First-principles data

| Formula | Space group | Case | Method | Remark | ∫(ρ↑ − ρ↓) dV over the atom's Voronoi cell [electrons] | p-projected spin magnetization within the atom's PAW sphere [electrons] | d-orbital spin population in the atom's PAW sphere [electrons] |
|---|---|---|---|---|---|---|---|
| polar orthorhombic HfO$_2$ | Pca2$_1$ | H–Mg defect pair (H$_\text{i}$–Mg$_\text{Hf}$), charge 0, spin 1/2, about C1 symmetry, nucleus: Hf with 7 O at 2.02 to 2.24 Å, 2.24 Å from the atom with the most spin | HSE06 | this charge is never the stable one; the electron may be partly the host's own | -0.010 | -0.001 | -0.010 |